Calculated properties

Ca$_3$CuAl$_3$Ge$_2$ (P$\bar{6}$2m)
functional: HSE06 hybrid DFT
remark: doubtful: it includes the strain energy of another functional's geometry
E$_{form}$: -0.48 eV per atom

Ta2PtCu3 (R-3m)
functional: PET-MAD-S 1.6 (machine-learned potential)
E$_{form}$: -0.13 eV per atom

SrNi$_2$In$_2$ (I4/mmm)
functional: r2SCAN meta-GGA
E$_{form}$: -0.22 eV per atom

ordered TaW$_{0.5}$Mo$_{0.5}$C$_2$ (Amm2)
functional: r2SCAN meta-GGA
E$_{form}$: -0.26 eV per atom

TaNbVSi$_6$ (P2)
functional: PET-MAD-S 1.6 (machine-learned potential)
E$_{form}$: -0.47 eV per atom

CaPd$_2$ (Imma)
functional: SG4
E$_{form}$: -0.41 eV per atom

Cu$_3$Ir$_4$Ge$_2$ (P$\bar{3}$m1)
functional: HSE06 hybrid DFT
E$_{form}$: -0.13 eV per atom

WRu$_3$Si$_4$ (R3)
functional: DFT-LDA
E$_{form}$: -0.53 eV per atom

AlGa$_3$SiO$_8$ (Cm)
functional: DFT (PBEsol)
E$_{form}$: -2.33 eV per atom

GaAl2SbP2 (Cm)
functional: DFT-LDA
remark: doubtful: it includes the strain energy of another functional's geometry
E$_{form}$: -0.36 eV per atom

Au$_6$AgPd (Cmmm)
functional: DFT (PBEsol)
E$_{form}$: -0.06 eV per atom

zinc-blende BeS (F$\bar{4}$3m)
functional: rev-vdW-DF2
E$_{form}$: -1.24 eV per atom
measured: formation enthalpy -234.3 kJ/mol (298 K)